S6Sn2Te (P-31m) / rVV10 / E_f: -0.34 eV/atom
WO3 (tungsten(VI) oxide) (Pbcn) / r2SCAN / E_f: -2.31 eV/atom; vs measured: WO3 (yellow, P21/c): formation enthalpy = -2.177 eV/atom (298 K)